ZrN(100) + 14.3 F/nm² (adsorbed on the bare surface), 0.84 nm² slab cell / r2SCAN+rVV10 (remark: a rebuilt layer, which a real surface needn't reach; from a provisional projection; the slab may be too thin) / initial mean ICOHP of intact Zr–N backbonds, surface Zr later bonded to 1 added F -3.69 eV / avg. ICOHP (Zr–N back bonds, intact), after modification, surface Zr bound to 1 added F -3.73 eV
rearranged bare β-Si3N4(0001) after chlorine adsorption to a coverage of 9.3 nm⁻², 1.50 nm² slab cell / r2SCAN+rVV10 (remark: a rebuilt layer, which a real surface needn't reach; from a provisional projection) / initial mean ICOHP of the Si–N back bonds that survive modification, for surface Si that ends up lifted and bonded to 2 added Cl -9.89 eV / mean post-modification ICOHP of the unbroken back bonds to nitrogen for a lifted surface silicon atom bonded to 2 of the added chlorine atoms -7.90 eV
HfN(100) + 9.8 F/nm² (adsorbed on the bare surface), 0.81 nm² slab cell / r2SCAN+rVV10 (remark: a rebuilt layer, which a real surface needn't reach; from a provisional projection; r2SCAN+rVV10's magnetism here may be an artefact) / initial mean ICOHP of intact Hf–N backbonds, surface Hf later bonded to 1 added F -4.08 eV / avg. ICOHP (Hf–N back bonds, intact), after modification, surface Hf bound to 1 added F -4.04 eV